DFT results

Q: What does HSE06 on r2SCAN geometries give for an In atom (bonded to 4 O and 1 H; to 5 O without the defect; 2.06 Å from the defect) at an O vacancy holding one H (charge +1; as H on metal; the missing O was bonded to 2 In and 2 Zn; nearest metals In at 1.9 Å, In at 2.4 Å, Zn at 2.8 Å, Zn at 2.8 Å and Zn at 3.0 Å) in amorphous InGaZnO4 generated with a cooling rate of 270 K/ps (remark: such values missed their lab check, which had only other elements; a learned potential made the glass)?
A: The ¹¹⁵In NQCC (C_Q) is 235 MHz.